Computed values

According to r2SCAN+rVV10 and r2SCAN, GaS (gallium(II) sulfide) [R3m, No. 160] (remark: signs depend on the cell's orientation) has an e15 coefficient of 0.03 C/m2, an e22 coefficient of -0.15 C/m2, an e31 coefficient of 0.01 C/m2 and an e33 coefficient of 0.02 C/m2. At the DFT-r2SCAN level, Ag1 Cu2 P1 S4 [I-42m, No. 121] (remark: signs depend on the cell's orientation) shows an e14 coefficient of -0.36 C/m2 and an e36 coefficient of -0.14 C/m2. At the DFT-r2SCAN level, Rb<sub>2</sub>TiF<sub>6</sub> (rubidium hexafluorotitanate) [P6<sub>3</sub>mc, No. 186] (remark: signs depend on the cell's orientation) shows an e15 coefficient of -0.02 C/m2, an e31 coefficient of 0.09 C/m2 and an e33 coefficient of 0.11 C/m2. At the DFT-r2SCAN level, MgZnS2 [P-4m2] (remark: signs depend on the cell's orientation) shows an e15 coefficient of -0.25 C/m2 and an e31 coefficient of -0.20 C/m2. At the DFT-r2SCAN level, BaCa(BO<sub>3</sub>)F (barium calcium fluoroborate) [Cm, No. 8] (remark: signs depend on the cell's orientation) shows an e11 coefficient of 0.34 C/m2, an e12 coefficient of 0.08 C/m2, an e13 coefficient of -0.33 C/m2, an e15 coefficient of 0.14 C/m2, an e24 coefficient of 0.20 C/m2 and an e26 coefficient of 0.71 C/m2. According to DFT-r2SCAN, Ca5TiN4F2 [Amm2] (remark: signs depend on the cell's orientation) has an e15 coefficient of 0.65 C/m2, an e24 coefficient of -1.08 C/m2, an e31 coefficient of 0.53 C/m2, an e32 coefficient of -0.50 C/m2 and an e33 coefficient of -0.06 C/m2. According to DFT-r2SCAN, Y3TaO7 [C2221] (remark: signs depend on the cell's orientation) has an e14 coefficient of -0.12 C/m2, an e25 coefficient of 0.03 C/m2 and an e36 coefficient of -0.27 C/m2. At the r2SCAN+rVV10 and r2SCAN level, Sr2MgBiSb [Cmc21] (remark: signs depend on the cell's orientation) shows an e15 coefficient of -0.01 C/m2, an e24 coefficient of -0.24 C/m2, an e31 coefficient of 0.09 C/m2, an e32 coefficient of -0.42 C/m2 and an e33 coefficient of 0.46 C/m2.